Task: estimate the HSE06 result for Cd1 Mg1 Se2 [Cm, monoclinic].
Answer: computed electronic band gap 2.48 eV

Task: estimate the r2SCAN result for Au2 Ca4 Rh1 [R-3m, rhombohedral].
Answer: intraband plasma frequency 3.14 eV, Fermi-surface rms average of v_F 4.95 ×10⁵ m/s, ρλ 25.2 ×10⁻¹⁶ Ω m², lowest Drude plasma frequency 3.03 eV, maximum plasma frequency 3.35 eV and best-axis ρλ 22.9 ×10⁻¹⁶ Ω m²

Task: estimate the r2SCAN result for Au2 Gd2 Sn1 [P4/mbm, tetragonal].
Answer: ΔE_f -0.86 eV atom⁻¹

Task: estimate the r²SCAN+U+rVV10 result for MnGaBrCl4 [C2/m].
Answer: principal component of the electric field gradient at the manganese site -3.45 ×10²¹ V/m², Mn-site field-gradient asymmetry parameter 0.85, abs(C_Q) for Mn 27.6 MHz, position of the highest-frequency peak in the manganese NQR spectrum 7.47 MHz, principal component of the electric field gradient at the gallium site -5.40 ×10²¹ V/m² and Ga-site field-gradient asymmetry parameter 0.32

Q: What does r²SCAN+rVV10 give for As1 Ir1 La4 Se2 [P2/m, monoclinic]?
A: The (ρλ)_max (worst transport axis) is 36.8 ×10⁻¹⁶ Ω m².

Task: estimate the r2SCAN result for As2 Ca1 Pd2 Sr1 [P-3m1, trigonal].
Answer: ΔE_f -1.06 eV atom⁻¹

Q: What does r2SCAN give for C1 N7 Ti8 [Fm-3m, cubic] (remark: metallic, and in good metals electrons carry most of the heat)?
A: The electron thermal conductivity k_e at 300 K (WF law) is 35 W m⁻¹ K⁻¹, the B/G ratio is 1.45, the compressional wave velocity is 10.3 km/s, the sound velocity v_T (shear mode) is 6.15 km/s, the mean sound velocity v_m is 6.80 km/s, the characteristic Debye temperature Θ is 954 K and the minimal lattice thermal conductivity (k_min) is 2.8 W m⁻¹ K⁻¹.

Task: estimate the r2SCAN result for Li2Ag2MgCl6 [C2/m].
Answer: electron effective mass at 9° from the normal to the ab plane 0.37 m₀, electron mass parallel to the b-axis 0.46 m₀ and electron effective mass m_e* at 9° from a 0.51 m₀